MnGa2S4 (C2/c): theory against experiment

### Curie-Weiss temperature
| source | value | notes |
|---|---|---|
| r2SCAN | -77 K | calculated |
| experiment | -50 K | alpha, monoclinic |